Computed values

Calculations on Mg on Zr's site next to Ti on Zr's site in monoclinic ZrO2 (P21/c) (charge -1, spin 1/2, about C1 symmetry) with r2SCAN on HSE06 geometries (remark: this charge is never the stable one) yield a spin population summed over all Mg atoms of 0.00 electrons, a spin population summed over all O atoms of 1.04 electrons, a spin population summed over all Ti atoms of 0.00 electrons and a spin population summed over all Zr atoms of -0.04 electrons. Calculations on the V_Mg–Na_Mg complex in rock-salt MgO (charge +1, spin 2, about C2v symmetry) with PBEsol on HSE06 geometries yield a spin population summed over all Mg atoms of -0.04 electrons, a spin population summed over all Na atoms of 0.00 electrons and a spin population summed over all O atoms of 4.04 electrons.